Computed values

compound  space group  system  method  result
tetragonal CdZn4O5  I-4, No. 82  (100) facet, 3.7 Å film  MACE-MPA-0 (machine-learned potential)  surface energy 1.57 J/m2
orthorhombic Ca5Ga3  Fmmm, No. 69  neutral vacant Ga site (Va(Ga)) (site 2 of 3), 32-atom cell  r²SCAN  largest shift of a host atom 0.164 Å